Calculated properties

loss of one H atom from adsorbed (CH3)3CNH2 to the Mo(110) surface, leaving (CH3)3CNH* and H*, at an oxygen precoverage of 10.7 atoms per nm², slab cell with a surface area of 1.12 nm²
functional: harmonic transition-state theory on optB88-vdW//rev-vdW-DF2
remark: the same calculation in rev-vdW-DF2 missed its lab check on clean surfaces' barriers; the layer has a lower arrangement that the search missed; the barrier may be too high, as the path starts above the reactants' lowest state; the layer rearranges into a higher form than its reference, and a lower one may exist; any barrier to entering the layer is left out; may be too fast, as any rise to the separated fragments isn't counted
log₁₀ of the reaction probability per gas-surface collision at 300 °C, without blocking by the layer: -2.8

the reaction RhCl(PF3)2* → Rh(PF3)2* + Cl* on Rh(211) precovered with 5.6 Al per nm², 1.78 nm² cell
functional: harmonic transition-state theory on optB88-vdW//rev-vdW-DF2
remark: the same calculation in rev-vdW-DF2 missed its lab check on clean surfaces' barriers; may be too fast, as any rise to the separated fragments isn't counted
log₁₀ of the surface reaction probability per collision from the gas phase at 300 °C: 0.0

HCOOH(ads) → HCO(ads) + OH(ads) on Ir(211) at an acac precoverage of 1.6 nm⁻², 1.82 nm² cell, acac: acetylacetonate
functional: harmonic transition-state theory on RPBE//rev-vdW-DF2
remark: the layer has a lower arrangement that the search missed; counts from the reactant's rearranged layer; the top may be too high, as its layer is in a higher form than the reactant's; the search may have missed a lower arrangement of the layer; any barrier to entering the layer is left out
log₁₀ of the reaction probability per gas-surface collision at 300 °C, without blocking by the layer: -9.8

elementary step Ru(dmbd)(CO)3* → Ru(CH3C(CH)C(CH2)CH3)(CO)3* + H* on NH-precovered Ru(0001) (7.5 NH/nm²), 1.59 nm² cell, dmbd: 2,3-dimethylbutadiene
functional: harmonic transition-state theory on rev-vdW-DF2
remark: this method missed its lab check on clean surfaces' barriers; the layer has a lower arrangement that the search missed; may be too fast, as any rise to the separated fragments isn't counted
log₁₀ of the reaction probability per gas-surface collision at 300 °C, without blocking by the layer: 0.0